PBE0-D3(BJ)//ωB97X-D3(BJ) predicts that the reactant complex of the gas-phase protolysis WH2Cp2 + CH3CH2OH → WH2(CH3CH2O)Cp + CpH (total electron spin 0) (remark: not checked against measurements) has an enthalpy at 298 K relative to the separated reactants of -31.8 kJ/mol. PW6B95-D3(BJ)//ωB97X-D3(BJ) gives the WH2(CH3)4···AlH2(CH3) product complex formed by gas-phase ligand exchange between WH(CH3)5 and AlH3 (total electron spin 0) (remark: not checked against measurements) an enthalpy at 298 K relative to the separated reactants of -212.6 kJ/mol.